Calculated properties

AlAsO4 with the CAN topology at 310 K and 1 bar, CF4 alone by our DFT code (rVV10) -> diffusion barrier 0.220 RT, log10 of the Henry's law constant in mmol/(g bar) 2.41
Ga3InAs4 (strain: +1.8%) by VASP (mBJ) -> band-to-band radiative recombination coefficient B 0.644 10⁻¹⁰ cm³/s, direct electron Auger coefficient Cn (log10) -30.44 cm⁶/s, intervalley separation from Γ to the lowest X or L valley 0.492 eV
LaPdGe (space group Pmmn) by r²SCAN -> formation enthalpy -1.0 eV atom⁻¹
InGaTe5 (space group I-4) by r2SCAN+rVV10 -> V/N 33 Å3/atom
(001)-oriented TlBi2O4Cl surface (space group P4/mmm) by band alignment in G0W0 (on r2SCAN's bands) -> G0W0 ionization potential 7.58 eV, G0W0 electron affinity of the most stable surface 5.17 eV
SrPtAl2 (space group Cmcm) by r²SCAN -> mass per unit volume 6.26 g/cm³, E_coh per atom 4.55 eV atom⁻¹, density of states at the Fermi level 0.45 per eV per atom
CaAs2O6 (space group P-31m) by r2SCAN+rVV10 -> electron effective mass 0.49 m0
Sr8PN3I4 (space group R-3m), Te at the I position (TeI) by r²SCAN -> full width at half maximum of the defect emission at 300 K 0.40 eV, Huang–Rhys parameter S of the defect center 18.7